Computed values

compound & space group & case & method & magnetic moment [μB per atom] \\
\hline
Y2LuFeO & P4/mmm & pressure: 15 GPa & PBEsol+SOC & 0.35 \\